Relaxed structures from a DFT study of HF adsorbed on Al/Cu-terminated η2-CuAl(001) (axes b < c < a)

They can include metastable forms and reference structures, such as a clean host or a free molecule. Learned potentials proposed many of the starting structures, and made any amorphous part.

A slab (Al60Cu55FH), relaxed in rev-vdW-DF2 with the first 80 atoms held:
117
Lattice="11.861 0 0 -5.7262 10.3872 0 0 0 27.5" pbc="T T F"
Al 3.222 1.439 6
Cu 5.719 1.651 6.026
Al -0.295 3.516 6
Cu 2.202 3.728 6.026
Al 8.048 5.594 6
Cu -1.315 5.806 6.026
Al 4.531 7.671 6
Cu 7.028 7.883 6.026
Al 1.013 9.749 6
Cu 3.511 9.961 6.026
Al 8.217 1.863 6.053
Al 4.699 3.94 6.053
Al 1.182 6.018 6.053
Al -2.335 8.095 6.053
Al 6.008 10.173 6.053
Cu 1.074 1.818 7.314
Cu 9.417 3.895 7.314
Cu 5.9 5.973 7.314
Cu 2.382 8.05 7.314
Cu -1.135 10.128 7.314
Cu 10.333 1.429 7.399
Cu 6.815 3.507 7.399
Cu 3.298 5.584 7.399
Cu -0.219 7.662 7.399
Cu -3.737 9.739 7.399
Al 5.745 1.694 8.638
Al 2.228 3.772 8.638
Al -1.29 5.849 8.638
Al 7.054 7.926 8.638
Al 3.536 10.004 8.638
Al 2.954 0.985 8.86
Al -0.563 3.063 8.86
Al 7.78 5.14 8.86
Al 4.263 7.217 8.86
Al 0.745 9.295 8.86
Al 0.163 0.276 9.083
Al 8.507 2.353 9.083
Al 4.989 4.431 9.083
Al 1.472 6.508 9.083
Al -2.046 8.586 9.083
Cu 7.436 0.541 10.321
Cu 3.919 2.618 10.321
Cu 0.401 4.696 10.321
Cu -3.116 6.773 10.321
Cu 5.227 8.851 10.321
Cu 4.834 0.152 10.406
Cu 1.317 2.229 10.406
Cu -2.201 4.307 10.406
Cu 6.143 6.384 10.406
Cu 2.625 8.462 10.406
Al 9.552 0.107 11.668
Cu 0.189 0.319 11.694
Al 2.686 0.531 11.72
Al 6.035 2.185 11.668
Cu 8.532 2.397 11.694
Al -0.832 2.608 11.72
Al 2.517 4.262 11.668
Cu 5.015 4.474 11.694
Al 7.512 4.686 11.72
Al -1 6.34 11.668
Cu 1.497 6.551 11.694
Al 3.995 6.763 11.72
Al -4.518 8.417 11.668
Cu -2.02 8.629 11.694
Al 0.477 8.841 11.72
Cu 7.404 0.486 12.982
Cu 3.886 2.564 12.982
Cu 0.369 4.641 12.982
Cu -3.148 6.718 12.982
Cu 5.195 8.796 12.982
Cu 4.802 0.097 13.067
Cu 1.284 2.175 13.067
Cu -2.233 4.252 13.067
Cu 6.111 6.33 13.067
Cu 2.593 8.407 13.067
Al 0.214 0.362 14.305
Al 8.557 2.44 14.305
Al 5.04 4.517 14.305
Al 1.523 6.595 14.305
Al -1.995 8.672 14.305
Al 5.782 1.759 14.535
Al 2.268 3.836 14.541
Al -1.252 5.918 14.539
Al 7.093 7.99 14.535
Al 3.568 10.057 14.553
Al 4.302 7.253 14.748
Al 0.758 9.347 14.748
Al 2.984 1.04 14.755
Al -0.525 3.13 14.779
Al 7.815 5.192 14.754
Cu 10.258 1.302 16.065
Cu 6.73 3.376 16.07
Cu 3.211 5.454 16.081
Cu -0.29 7.522 16.081
Cu -3.808 9.6 16.07
Cu 7.707 0.971 16.165
Cu 4.187 3.067 16.19
Cu 0.657 5.128 16.2
Cu -2.851 7.224 16.189
Cu 5.475 9.294 16.164
Al 0.63 1.021 17.07
Al 8.934 3.119 17.075
Al 5.417 5.169 17.116
Al -1.604 9.316 17.116
Al 1.904 7.238 17.152
Cu 3.072 1.15 17.261
Al 5.544 1.314 17.317
Cu -0.479 3.204 17.323
Al 2.01 3.396 17.331
Cu 7.87 5.321 17.26
Al -1.513 5.476 17.329
Cu 4.355 7.391 17.256
Al 6.82 7.566 17.316
Cu 0.855 9.459 17.257
Al 3.321 9.636 17.41
H 10.143 1.089 18.52
F 9.703 0.346 19.031

A slab (Al60Cu55FH), relaxed in rev-vdW-DF2 with the first 80 atoms held:
117
Lattice="11.861 0 0 -5.7262 10.3872 0 0 0 27.5" pbc="T T F"
Al 3.222 1.439 6
Cu 5.719 1.651 6.026
Al -0.295 3.516 6
Cu 2.202 3.728 6.026
Al 8.048 5.594 6
Cu -1.315 5.806 6.026
Al 4.531 7.671 6
Cu 7.028 7.883 6.026
Al 1.013 9.749 6
Cu 3.511 9.961 6.026
Al 8.217 1.863 6.053
Al 4.699 3.94 6.053
Al 1.182 6.018 6.053
Al -2.335 8.095 6.053
Al 6.008 10.173 6.053
Cu 1.074 1.818 7.314
Cu 9.417 3.895 7.314
Cu 5.9 5.973 7.314
Cu 2.382 8.05 7.314
Cu -1.135 10.128 7.314
Cu 10.333 1.429 7.399
Cu 6.815 3.507 7.399
Cu 3.298 5.584 7.399
Cu -0.219 7.662 7.399
Cu -3.737 9.739 7.399
Al 5.745 1.694 8.638
Al 2.228 3.772 8.638
Al -1.29 5.849 8.638
Al 7.054 7.926 8.638
Al 3.536 10.004 8.638
Al 2.954 0.985 8.86
Al -0.563 3.063 8.86
Al 7.78 5.14 8.86
Al 4.263 7.217 8.86
Al 0.745 9.295 8.86
Al 0.163 0.276 9.083
Al 8.507 2.353 9.083
Al 4.989 4.431 9.083
Al 1.472 6.508 9.083
Al -2.046 8.586 9.083
Cu 7.436 0.541 10.321
Cu 3.919 2.618 10.321
Cu 0.401 4.696 10.321
Cu -3.116 6.773 10.321
Cu 5.227 8.851 10.321
Cu 4.834 0.152 10.406
Cu 1.317 2.229 10.406
Cu -2.201 4.307 10.406
Cu 6.143 6.384 10.406
Cu 2.625 8.462 10.406
Al 9.552 0.107 11.668
Cu 0.189 0.319 11.694
Al 2.686 0.531 11.72
Al 6.035 2.185 11.668
Cu 8.532 2.397 11.694
Al -0.832 2.608 11.72
Al 2.517 4.262 11.668
Cu 5.015 4.474 11.694
Al 7.512 4.686 11.72
Al -1 6.34 11.668
Cu 1.497 6.551 11.694
Al 3.995 6.763 11.72
Al -4.518 8.417 11.668
Cu -2.02 8.629 11.694
Al 0.477 8.841 11.72
Cu 7.404 0.486 12.982
Cu 3.886 2.564 12.982
Cu 0.369 4.641 12.982
Cu -3.148 6.718 12.982
Cu 5.195 8.796 12.982
Cu 4.802 0.097 13.067
Cu 1.284 2.175 13.067
Cu -2.233 4.252 13.067
Cu 6.111 6.33 13.067
Cu 2.593 8.407 13.067
Al 0.214 0.362 14.305
Al 8.557 2.44 14.305
Al 5.04 4.517 14.305
Al 1.523 6.595 14.305
Al -1.995 8.672 14.305
Al 5.789 1.76 14.534
Al 2.265 3.838 14.537
Al -1.253 5.92 14.537
Al 7.088 7.984 14.548
Al 3.57 10.075 14.531
Al 4.302 7.256 14.748
Al 2.984 1.04 14.758
Al -0.533 3.118 14.759
Al 7.819 5.187 14.756
Al 0.763 9.354 14.753
Cu 10.25 1.292 16.072
Cu 6.736 3.374 16.07
Cu 3.218 5.453 16.074
Cu -0.297 7.53 16.077
Cu -3.819 9.607 16.072
Cu 7.704 0.992 16.205
Cu 4.182 3.062 16.179
Cu 0.666 5.15 16.19
Cu -2.862 7.227 16.199
Cu 5.472 9.291 16.152
Al 0.599 1.019 17.097
Al 8.938 3.088 17.117
Al 5.419 5.155 17.119
Al 1.913 7.252 17.134
Al -1.617 9.316 17.121
Cu 3.052 1.152 17.266
Al 5.523 1.316 17.316
Cu -0.466 3.233 17.264
Al 2.008 3.401 17.317
Cu 7.871 5.31 17.264
Al -1.518 5.476 17.313
Cu 4.37 7.377 17.253
Al 6.814 7.559 17.349
Cu 0.842 9.463 17.26
Al 3.301 9.655 17.363
H 4.777 8.942 18.939
F 4.205 9.703 19.249
